{"formula": "tetragonal AgCd₂InS₄", "sg": "I4̄2m, no. 121", "xc": "PBEsol, with HSE06's band energies", "weighted electron mobility μ(m*_DOS/m_e)^(3/2) [cm²/(V s)]": 37, "electron mobility μ_n parallel to c (tetragonal, trigonal or hexagonal symmetry) [cm²/(V s)]": 540}
{"formula": "HgBeSe2", "sg": "I-42d", "xc": "PBEsol, with HSE06's band energies", "weighted electron mobility μ(m*_DOS/m_e)^(3/2) [cm²/(V s)]": 26, "electron mobility μ_n parallel to c (tetragonal, trigonal or hexagonal symmetry) [cm²/(V s)]": 330}
{"formula": "trigonal CaZn₂As₂", "sg": "P3̄m1, no. 164", "xc": "PBEsol, with HSE06's band energies", "weighted electron mobility μ(m*_DOS/m_e)^(3/2) [cm²/(V s)]": 120, "electron mobility μ_n parallel to c (tetragonal, trigonal or hexagonal symmetry) [cm²/(V s)]": 47}
{"formula": "delafossite CuAlO2", "sg": "R-3m", "xc": "PBEsol, with HSE06's band energies", "weighted electron mobility μ(m*_DOS/m_e)^(3/2) [cm²/(V s)]": 110, "electron mobility μ_n parallel to c (tetragonal, trigonal or hexagonal symmetry) [cm²/(V s)]": 240}
{"formula": "BaAu2S2", "sg": "I41/amd", "xc": "PBEsol, with HSE06's band energies", "weighted electron mobility μ(m*_DOS/m_e)^(3/2) [cm²/(V s)]": 32, "μ_n (∥ c) [cm²/(V s)]": 52}
{"formula": "rhombohedral BaHgO₂", "sg": "R3̄m, no. 166", "xc": "PBEsol, with HSE06's band energies", "weighted electron mobility μ(m*_DOS/m_e)^(3/2) [cm²/(V s)]": 52, "electron mobility μ_n parallel to c (tetragonal, trigonal or hexagonal symmetry) [cm²/(V s)]": 10}
{"formula": "tetragonal MgGa₂SiN₄", "sg": "I4̄2m, no. 121", "xc": "PBEsol, with HSE06's band energies", "weighted electron mobility μ(m*_DOS/m_e)^(3/2) [cm²/(V s)]": 110, "μ_n (∥ c) [cm²/(V s)]": 620}
{"formula": "tetragonal AgZn₂GaSe₄", "sg": "I4̄2m, no. 121", "xc": "PBEsol, with HSE06's band energies", "weighted electron mobility μ(m*_DOS/m_e)^(3/2) [cm²/(V s)]": 45, "μ(m*_DOS/m_0)^(3/2) for holes [cm²/(V s)]": 50, "basal-plane hole mobility (tetragonal, trigonal or hexagonal crystal) [cm²/(V s)]": 59, "electron mobility μ_n parallel to c (tetragonal, trigonal or hexagonal symmetry) [cm²/(V s)]": 1000, "ambipolar mobility [cm²/(V s)]": 122}
{"formula": "stannite-type CuZn₂InSe₄", "xc": "PBEsol, with HSE06's band energies", "weighted electron mobility μ(m*_DOS/m_e)^(3/2) [cm²/(V s)]": 72, "electron mobility μ_n parallel to c (tetragonal, trigonal or hexagonal symmetry) [cm²/(V s)]": 1500}
{"formula": "hexagonal MgMoN₂", "sg": "P6₃/mmc, no. 194", "xc": "PBEsol, with HSE06's band energies", "weighted electron mobility μ(m*_DOS/m_e)^(3/2) [cm²/(V s)]": 790, "μ(m*_DOS/m_0)^(3/2) for holes [cm²/(V s)]": 190, "basal-plane hole mobility (tetragonal, trigonal or hexagonal crystal) [cm²/(V s)]": 750, "electron mobility μ_n parallel to c (tetragonal, trigonal or hexagonal symmetry) [cm²/(V s)]": 0.0, "ambipolar mobility [cm²/(V s)]": 265}